DFT results

1. VW3NiSi7 (Pmm2): PET-OMat-S (machine-learned potential) volume 15.4 Å³ per atom